DFT results

At the vdW-DF level, ReTiS₂Se₂ (space group P-6m2, hexagonal) (-2.25% isotropic strain within the (0001) plane) shows an electronic density of states near the Fermi level (within about 0.2 eV) of 0.831 states/eV per atom and a spin polarisation of the electronic states near the Fermi level of 21.72 %. According to rev-vdW-DF2, bismuth ruthenium iron oxide (Bi₂RuFeO₆) (space group Pmm2, orthorhombic) (+1% isotropic strain within the (100) plane) (remark: doubtful) has an electronic density of states near the Fermi level (within about 0.2 eV) of 0.389 states/eV per atom, a spin polarisation of the electronic states near the Fermi level of -60.34 %, a highest spin moment of any atom of 3.502 μB, an E(ε) − E(0) of 0.690 meV per atom and an average in-plane normal stress (+ tensile, − compressive) of 0.998 GPa. According to DFT-r2SCAN, titanium tin niobium sulfide (TiSnNbS₆) (space group Cm, monoclinic) (lattice parameters set to TiSnNbSe₆ values) (remark: doubtful) has an electronic density of states near the Fermi level (within about 0.2 eV) of 0.344 states/eV per atom. At the DFT-PBE level, ZrWN (space group P3m1) shows an electronic density of states near the Fermi level (within about 0.2 eV) of 0.327 states/eV per atom, a ⟨v_F⟩ of 6.069 10⁵ m/s, a modulus of rigidity (Hill average) of 116.8 GPa, a Young's modulus (Voigt–Reuss–Hill average) of 299.7 GPa, an elastic stiffness constant C11 of 397.6 GPa and an elastic stiffness constant C12 of 103.2 GPa. According to DFT-PBE, Ir2RhNiAl4 (space group P4mm) (+2.25% biaxial strain in the (001) plane) has an electronic density of states near the Fermi level (within about 0.2 eV) of 0.328 states/eV per atom, an E(ε) − E(0) of 7.374 meV per atom and an average in-plane normal stress (+ tensile, − compressive) of 5.010 GPa. At the DFT-PBEsol level, NbHf₂CN₂ (space group I4mm, tetragonal) shows an electronic density of states near the Fermi level (within about 0.2 eV) of 0.290 states/eV per atom, an unscreened plasma energy averaged over polarisation directions of 6.758 eV, a Drude ħω_p (ab-plane component) of 7.827 eV, a Drude plasma energy ħω_p along the c axis of 3.807 eV, a direction-averaged resistivity scaling figure of merit (ρ_0λ) of 8.869 10⁻¹⁶ Ω m² and a (ρλ)_ab of 6.854 10⁻¹⁶ Ω m². At the LAK level, ordered Si₀.₅Sn₀.₅ (space group R-3m, rhombohedral) shows an electronic density of states near the Fermi level (within about 0.2 eV) of 0.144 states/eV per atom. According to DFT-PBE, γ-titanium monohydride (space group P4₂/mmc, tetragonal) (+3% isotropic strain within the (001) plane) has an electronic density of states near the Fermi level (within about 0.2 eV) of 0.640 states/eV per atom, a ⟨v_F⟩ of 2.444 10⁵ m/s, an E(ε) − E(0) of 9.612 meV per atom and an average in-plane normal stress (+ tensile, − compressive) of 4.872 GPa. According to rVV10, CuSbS₂ (copper antimony disulphide) (space group R3m, rhombohedral) (P = 8 GPa) has an electronic density of states near the Fermi level (within about 0.2 eV) of 0.573 states/eV per atom and a ⟨v_F⟩ of 4.985 10⁵ m/s. According to optB88-vdW, IrS₂ (iridium disulphide) (space group P6₃/mmc, hexagonal) has an electronic density of states near the Fermi level (within about 0.2 eV) of 0.798 states/eV per atom. According to LAK, SnNbS₃Se (space group P3m1, trigonal) has an electronic density of states near the Fermi level (within about 0.2 eV) of 0.489 states/eV per atom. According to AM05, titanium niobium nitride (TiNbN₂) (space group C2/m, monoclinic) (uniaxial strain ∥ [010]: -0.75%) has an electronic density of states near the Fermi level (within about 0.2 eV) of 0.414 states/eV per atom, an E(ε) − E(0) of 0.711 meV per atom and a uniaxial stress (tension positive) of -2.859 GPa. According to DFT-PBE, PtNi3SiGe3 (space group Pm) (-3% biaxial strain in the (001) plane) has an electronic density of states near the Fermi level (within about 0.2 eV) of 0.347 states/eV per atom, an E(ε) − E(0) of 19.70 meV per atom and an average in-plane normal stress (+ tensile, − compressive) of -7.143 GPa. According to rev-vdW-DF2, SnPbPF (space group Amm2, orthorhombic) has an electronic density of states near the Fermi level (within about 0.2 eV) of 0.237 states/eV per atom and a ⟨v_F⟩ of 4.816 10⁵ m/s. At the DFT-PBEsol level, zirconium cobalt nickel germanide (ZrCo₂NiGe₄) (space group Pm, monoclinic) (lattice parameters set to ZrPt₂NiGe₄ values) shows an electronic density of states near the Fermi level (within about 0.2 eV) of 0.620 states/eV per atom. At the DFT-PBEsol level, AuNiPdSn (space group P3m1) (-3% biaxial strain in the (11-20) plane) (remark: doubtful: the k-mesh, or the interpolation on it, may be too coarse) shows an electronic density of states near the Fermi level (within about 0.2 eV) of 0.499 states/eV per atom.